DFT results

formula & symmetry & system & theory & result \\
\hline
orthorhombic dicalcium stannate & No. 55 & -1.5% isotropic strain within the (010) plane & PBEsol+D3(BJ) & electron effective mass 0.37 m_0 \\
orthorhombic CaLaInSn intermetallic & No. 38 & - & r2SCAN & density 5.390 g/cm3; mean nearest-neighbour distance 3.143 Å; unit-cell parameter a 4.481 Å; b-axis length 4.801 Å; c-axis lattice parameter 11.81 Å; average nearest-neighbor distance at the 2-coordinate In site 2.958 Å \\
C6H4Br2O2S & Pc & +1% biaxial strain in the (001) plane & DD-r2SCANH & theoretical smallest direct gap 5.740 eV \\
tetragonal VAl4 intermetallic & No. 87 & - & r2SCAN & atomic volume 14.9 Å³/atom \\